{"formula": "Ca5SeS4", "sg": "C2/m, #12", "case": "holes in the valence band", "xc": "r²SCAN + spin-orbit coupling", "Seebeck coefficient at 600 K (doping 1e+18 per cm³) [μV/K]": 604, "Seebeck coefficient at 600 K (doping 1e+19 per cm³) [μV/K]": 408, "Seebeck coefficient at 600 K (doping 1e+20 per cm³) [μV/K]": 225, "Seebeck coefficient at 600 K (doping 1e+21 per cm³) [μV/K]": 93}
{"formula": "ZrP2O7", "sg": "Pa-3, #205", "case": "holes in the valence band", "xc": "HSE06 + spin-orbit coupling", "remark": "The holes are so heavy that they may hop rather than move in bands, which the calculation assumes", "Seebeck coefficient at 600 K (doping 1e+18 per cm³) [μV/K]": 817, "Seebeck coefficient at 600 K (doping 1e+19 per cm³) [μV/K]": 619, "Seebeck coefficient at 600 K (doping 1e+20 per cm³) [μV/K]": 420, "Seebeck coefficient at 600 K (doping 1e+21 per cm³) [μV/K]": 220}